With r2SCAN+rVV10, we obtain for the half-OH, half-H terminated Si(100)-(2×1) surface (one of each per dimer, every OH on the same side of the row) with F in place of 0.8 OH per nm² (1.18 nm² supercell) (remark: from a provisional projection) a mean ICOHP per F–Si bond, added F with 1 Si neighbours of -7.86 eV and a ⟨ICOBI⟩(F–Si), added F, CN_Si = 1 of 0.64. With RPBE, we obtain for O diffusion along the (10-13)[1-210] symmetric tilt grain boundary in hcp Ru (remark: the same calculation in r2SCAN missed its lab check) a segregation energy relative to the most stable site in bulk Ru (negative = favourable) of -0.97 eV. With transition-state theory on rev-vdW-DF2//r2SCAN+rVV10, we obtain for the reaction O-H* + Ru(EtCp)2 → O-Ru(EtCp)* + EtCpH (Ru(EtCp)2 = bis(ethylcyclopentadienyl)ruthenium) at a full inhibitor layer of benzotriazole (bound by benzotriazole + OH* → C6H4N3* + H2O; 2.1 per nm²) on a-SiO2 slab with 4.1 surface OH per nm² (1.45 nm² supercell, gas pressure 10 Pa) (remark: not checked against measurements; an unconfirmed saddle; one patch of a glass that a learned potential made; the slab has a lower form; with estimated vibrations) an Arrhenius parameter Ea for the rate constant from the adsorbed state at 250 °C of 2.45 eV, a base-10 logarithm of the unimolecular rate constant from the adsorbed state in s⁻¹ at 250 °C of -12.5, a decadic logarithm of the reverse reaction rate constant, k in s⁻¹, at 250 °C of 5.2 and a log10 of the reaction probability per surface collision at 250 °C of -22.6. Calculations on an In atom (bonded to 6 O at 2.10 to 2.26 Å) (the lower in coupling of 2 such) in amorphous multicomponent oxide with In, Ga and Zn cations in a mole ratio of 10:1:1 (pristine, quenched model 1) with r²SCAN (remark: such values missed their lab check, which had only other elements; a learned potential made the glass; the sign means little, as η is near 1) yield a ¹¹⁵In C_Q of 178 MHz and a ηQ of 0.94. With rev-vdW-DF2, we obtain for C2H2 adsorbed on N-precovered Rh(111) with 4.0 N atoms per nm² (supercell area of 1.01 nm²) a smallest bond length between C of the adsorbate and Rh of the surface of 2.00 angstrom, a C-H bond length of the adsorbed species of 1.10 angstrom and a d_C–C of the adsorbed species of 1.38 angstrom. Calculations on a Zn atom (bonded to 5 O; 3.75 Å from the defect) at an O vacancy holding one H (charge -1; as H on metal; the missing O was bonded to 2 In, 1 Ga and 1 Zn; nearest metals Zn at 1.7 Å, Ga at 1.7 Å, In at 2.0 Å, In at 2.3 Å and Zn at 3.2 Å) in amorphous InGaZnO4 cooled from the melt at 3 K/ps with LAK on r2SCAN geometries (remark: such values missed their lab check; a learned potential made the glass; it may ionize in a larger cell; metals trap two of the electrons, and in HSE06 such forms are almost never as stable as charge +1; the sign means little, as η is near 1) yield a ⁶⁷Zn NQCC (C_Q) of -13.1 MHz. With r2SCAN+rVV10, we obtain for the band of the Hf-O stretch of O bonded to C and Hf (one mode per cell) at the reacting site after the step O-H* + Hf(MeCp)2Me(OMe) → O-Hf(MeCp)2(OMe)* + CH4 on hydroxyl-terminated α-Al2O3(0001) (15.3 μ-OH/nm²) (1.4 nm² surface cell) (remark: such values missed their lab check in r2SCAN+rVV10; the product may have lower forms; less sure, as it couples to atoms that were held) a ν̃_harm of 416 1/cm and a harmonic frequency of the deuterated isotopologue (D replacing H) of 393 1/cm. With rev-vdW-DF2//r2SCAN+rVV10, we obtain for the reaction O-[C5H13O2Si]* + Hf(NEtMe)4 → O-Hf(NEtMe)3* + [C5H13O2Si]NEtMe* (Hf(NEtMe)4 = tetrakis(ethylmethylamido)hafnium) at a full inhibitor layer of trimethoxy(propyl)silane (bound by Si(nPr)(OMe)3 + H* → SiC5H13O2* + CH4O; 2.5 per nm²), less one molecule per cell, on a-HfO2 slab with 6.7 surface OH per nm² (surface cell area 1.19 nm²) (remark: not checked against measurements; an unconfirmed saddle; one patch of a glass that a learned potential made) a ΔETS (vs. separated reactants) of 1.06 eV. With LDA, we obtain for wurtzite GaN with Sc on 41.7% of the cation sites, with the dopants filling whole columns along c (stress-free, Ga28Sc20N48 cell) (remark: the same calculation in r2SCAN+rVV10 missed its lab check) an in-plane optical dielectric constant (perpendicular to c) of 6.26 and an extraordinary component of the high-frequency dielectric tensor, E ∥ c of 6.39. Calculations on substitutional nickel on the titanium site (Ni_Ti) in TiSi2 (titanium disilicide) in Fddd (element-rich limits at μi = μi(pure element) or where a vacancy formation energy reaches zero, other compounds neglected) with r²SCAN (remark: not checked against measurements) yield an E_sol(Ni), Ti-rich, μ_Ni = E_bulk(Ni) of 2.29 eV and an E_sol(Ni), Si-rich, μ_Ni = E_bulk(Ni) of 0.70 eV. Calculations on a free-standing (100) film of 6 cation layers cut from monoclinic (P21/c) ZrO2 (at +1.5% biaxial strain, bare) with HSE06 on r2SCAN+rVV10 geometries (remark: not checked against measurements; the k-mesh can miss a band edge) yield a mean electron affinity χ of the two faces, referenced to the bulk conduction band minimum of 3.41 eV. Calculations on Ni in place of one Si atom 3.1 Å below the Ni-terminated δ-Ni2Si(100) surface (axes chosen so that b < a < c) with rev-vdW-DF2 (remark: this method missed its lab check on pure metals) yield a seg. energy (ref. like site at depth 3.5 Å, negative favors this site) of 0.28 eV. With rev-vdW-DF2, we obtain for SiF4 adsorbed on Mo(111) a ΔZPVE on adsorption of 0.01 eV, an adsorbate net charge from Bader charge analysis of -0.14 e, a ΔWF on adsorption, 1.2 nm² per adsorbate of -0.17 eV and a maximum harmonic vibrational wavenumber of the adsorbate of 971 1/cm. Calculations on the gas-phase reaction Hf(MeCp)2(CH3)2 + HOSiH2OSiH2OH → Hf(OSiH2OSiH2OH)(MeCp)(CH3)2 + MeCpH (second reactant: a molecular model of a pair of neighbouring silanols; surface modeled: silica; MeCpH: 1-methylcyclopentadiene) with ωB97X-D3(BJ) yield a separation between the H and O atoms of the second reactant's reacting bond of 0.97 angstrom and a Mayer bond order of the second reactant's reacting hydrogen–oxygen bond of 0.93. Calculations on substitutional lithium on the magnesium site (Li_Mg) in MgO (magnesium oxide) (charge state -1, free-carrier scattering neglected, defect concentration 1 × 10²⁰ cm⁻³) with r2SCAN + T-matrix and Boltzmann transport (remark: this method missed its lab check on dopants that give free carriers; the defect's scattering is probably a little low) yield a relative decrease in lattice thermal conductivity κL at 300 K of 8.5 % and an extra thermal resistivity at T = 300 K of 1.7 m K/kW.